Computed values

When Be2(H2PO2)3(OH) [P1] is calculated with PBE, the V/N is 13.2 Å^3/atom.

We ran r2SCAN on TlPt5Si [P4/mmm] and found that its V/N is 16.2 Å^3/atom.

We ran r2SCAN on NiCaO3 [P63mc] and found that its net magnetic moment μ is 0.00 μ_B/atom.

We ran PBE on AuSr [Pm-3m] and found that its mass density is 8.32 g/cm³, its energy relative to the most stable decomposition products is 56 meV per atom, its crystal binding energy relative to isolated atoms is 3.06 eV per atom and its N(EF) is 0.74 per eV per atom.